r²SCAN+rVV10 run on wurtzite GaN with Sc on 25% of the cation sites, with the dopants filling whole columns along c, stress-free, Ga36Sc12N48 cell, single domain (remark: this method missed its lab check) finished: piezoelectric constant d33 = 7.5 pm/V, piezoelectric constant d31 = -3.1 pm/V, piezoelectric constant d15 = -3.5 pm/V, piezoelectric constant d33,f of a clamped film (along c) = 4.89 pm/V
r²SCAN + SOC run on CsCl-type CaTl [Pm-3m], r2SCAN structure finished: mean Fermi velocity = 9.46 ×10⁵ m/s
r2SCAN meta-GGA run on non-crystalline In-Ga oxide of metal composition In:Ga = 1:5, Ga atom (neighbours O at 1.84, 1.88, 1.92 and 1.92 Å; nearest metal Ga at 2.99 Å; 1.81 Å from the defect) at an O vacancy (charge +1; the missing O was bonded to 3 Ga; nearest metals Ga at 1.8 Å, Ga at 1.8 Å, Ga at 2.1 Å, Ga at 3.6 Å and Ga at 3.7 Å) (remark: not checked against measurements; a learned potential made the glass; this method's Ga and In couplings were 30 to 70% too small in two measured radicals; the isotropic part lacks core polarization; this form is never the stable one in HSE06) finished: isotropic ⁶⁹Ga hyperfine coupling = 154 MHz, principal ⁶⁹Ga hyperfine value (smallest in size) = 145 MHz, principal ⁶⁹Ga hyperfine value (middle in size) = 146 MHz, principal ⁶⁹Ga hyperfine value (largest in size) = 170 MHz
PBEsol (partly with r²SCAN force constants) + T-matrix run on sapphire (Al2O3), gallium-on-aluminum substitution, zero net charge (remark: not checked against measurements) finished: resonant phonon-scattering frequency = 5.5 THz